We ran a collision-limit estimate on ωB97M-V//PBE0-D3(BJ) on the gas-phase reaction Hf(NHEt)(NMe2)3 → Hf(NMe2)3 + NHEt (remark: not checked against measurements) and found that its log10 of the upper limit to the high-pressure-limit rate constant (s⁻¹) at 200 °C is -27.0, its log10 of the upper limit to the high-pressure-limit rate constant (s⁻¹) at 300 °C is -18.9 and its log10 of the upper limit to the high-pressure-limit rate constant (s⁻¹) at 400 °C is -13.2. We ran a collision-limit estimate on CCSD(T)//PBE0-D3(BJ) on the gas-phase reaction SiF4 → SiF3 + F (remark: not checked against measurements) and found that its log10 of the upper limit to the high-pressure-limit rate constant (s⁻¹) at 200 °C is -57.6, its log10 of the upper limit to the high-pressure-limit rate constant (s⁻¹) at 300 °C is -44.3 and its log10 of the upper limit to the high-pressure-limit rate constant (s⁻¹) at 400 °C is -35.1. We ran a collision-limit estimate on CCSD(T)//PBE0-D3(BJ) on the gas-phase reaction [ZnH(OtBu)]2 → 2 ZnH(OtBu) (remark: not checked against measurements) and found that its log10 of the upper limit to the high-pressure-limit rate constant (s⁻¹) at 200 °C is -1.4, its log10 of the upper limit to the high-pressure-limit rate constant (s⁻¹) at 300 °C is 2.2 and its log10 of the upper limit to the high-pressure-limit rate constant (s⁻¹) at 400 °C is 4.7. When the gas-phase reaction SiH2(NHMe2) → SiH2 + HNMe2 is calculated with a collision-limit estimate on ωB97M-V//PBE0-D3(BJ) (remark: not checked against measurements), the log10 of the upper limit to the high-pressure-limit rate constant (s⁻¹) at 200 °C is 2.7, the log10 of the upper limit to the high-pressure-limit rate constant (s⁻¹) at 300 °C is 5.3 and the log10 of the upper limit to the high-pressure-limit rate constant (s⁻¹) at 400 °C is 7.2. We ran a collision-limit estimate on PBE0-D3(BJ) on the gas-phase reaction ZrH3 → ZrH2 + H (remark: not checked against measurements; a ground state's spin is unsure) and found that its log10 of the upper limit to the high-pressure-limit rate constant (s⁻¹) at 200 °C is -15.8, its log10 of the upper limit to the high-pressure-limit rate constant (s⁻¹) at 300 °C is -10.2 and its log10 of the upper limit to the high-pressure-limit rate constant (s⁻¹) at 400 °C is -6.3. When the gas-phase reaction NbEtF4 → NbF4 + Et is calculated with a collision-limit estimate on r2SCAN-D4//PBE0-D3(BJ) (remark: not checked against measurements), the log10 of the upper limit to the high-pressure-limit rate constant (s⁻¹) at 200 °C is -4.1, the log10 of the upper limit to the high-pressure-limit rate constant (s⁻¹) at 300 °C is 0.1 and the log10 of the upper limit to the high-pressure-limit rate constant (s⁻¹) at 400 °C is 3.0. When the gas-phase reaction CHI3 → CHI2 + I is calculated with a collision-limit estimate on PBE0-D3(BJ) (remark: not checked against measurements), the log10 of the upper limit to the high-pressure-limit rate constant (s⁻¹) at 200 °C is -2.3, the log10 of the upper limit to the high-pressure-limit rate constant (s⁻¹) at 300 °C is 1.1 and the log10 of the upper limit to the high-pressure-limit rate constant (s⁻¹) at 400 °C is 3.5. We ran a collision-limit estimate on ωB97M-V//PBE0-D3(BJ) on the gas-phase reaction AlF3(NMe3) → AlF3 + NMe3 (remark: not checked against measurements) and found that its log10 of the upper limit to the high-pressure-limit rate constant (s⁻¹) at 200 °C is -2.6, its log10 of the upper limit to the high-pressure-limit rate constant (s⁻¹) at 300 °C is 1.0 and its log10 of the upper limit to the high-pressure-limit rate constant (s⁻¹) at 400 °C is 3.6.